A (110)-oriented slab of Sc5NiAg4 (roughly 9 angstroms thick, using the ordered phase's crystallographic axes, outermost silver atoms replaced by gold) was studied in PBEsol, where its vacuum work function equals 3.5 eV.
The (100) face of BaCo2Si2 [I4/mmm] (7.8 Å slab) was studied in r2SCAN, where its vacuum work function equals 2.7 eV.
The (100) surface of HfZrNb2Sn2 [I4mm] (4.0 Å film) was studied in SOGGA, where its vacuum work function equals 4.0 eV.
The (010) face of V2Mo13 [P-1] (12.7 Å slab) was studied in r2SCAN, where its vacuum work function equals 4.0 eV.